Simulation summary

[PBE+D3(BJ)] Al₄TeSeS₂ (P3m1), point defect Ge_Al (site 1 of 4), 1 in every 16 substituted: lattice constant a = 3.729 Å, lattice constant c = 16.12 Å, mean distance from the doped site to its 4 nearest neighbours = 2.519 Å, change in volume per atom = -0.201 %
[PET-MAD-S 1.6 (machine-learned potential)] Pt₅NiGe₃Si (Amm2), point defect As_Ge (7-fold site), 1 in every 9 substituted: substitution energy = 0.44 eV
[r2SCAN meta-GGA] GaB2As3 (Imm2), (100) surface, 3.6 Å film: electron affinity = 3.85 eV
[GGA-PBE] ordered BaGe₀.₅Si₀.₅, (010)-cut slab, about 8 Å thick, orientation given in the ordered crystal's axes, with antimony in place of the outermost silicon: density of states within about 0.2 eV of the Fermi level = 0.867 states/eV per atom
[PBE+D3(BJ)] Bi₂O₂Se (I4/mmm), (1 0 1) surface, film thickness 7.5 Å: electron affinity = 3.02 eV
[RPBE] AgCoAl (I4mm), (100) surface, 7.2 Å film (remark: doubtful: it includes the strain energy of another functional's geometry): surface energy = 1.61 J/m2
[PET-MAD-S 1.6+D3(BJ) (machine-learned potential)] ordered GaTe₀.₅Se₀.₅ (R3m), freestanding sheet, layer number N = 1: cleavage energy = 0.29 J/m2
[GGA-PBE] hawleyite (CdS), (1 1 0) surface, film thickness 12.4 Å: theoretical smallest direct gap = 1.454 eV; vs expt.: bulk CdS (zincblende, F-43m): band gap 2.4 eV (300 K, direct)
[PBE+D3(BJ)] Mg3FCl5 (P3m1): lattice constant a = 3.534 Å, lattice constant c = 16.59 Å
[r2SCAN meta-GGA] yttrium gallium nitride (YGa₂N₃) (P3m1), neutral point defect V_Ga (site 1 of 2), cell size N_atoms = 24: mean outward shift of the defect site's first shell of neighbours = 0.287 Å, largest shift of a host atom = 0.296 Å
[r2SCAN meta-GGA] Pd5CdAs (P4/mmm), Si substituting for As, 1 in 4: density of states within about 0.4 eV of the Fermi level = 0.370 states/eV per atom
[DFT-LDA] α-MoB₂, (10-11) surface, film thickness 6.1 Å (remark: doubtful: it includes the strain energy of another functional's geometry): surface energy = 1.70 J/m2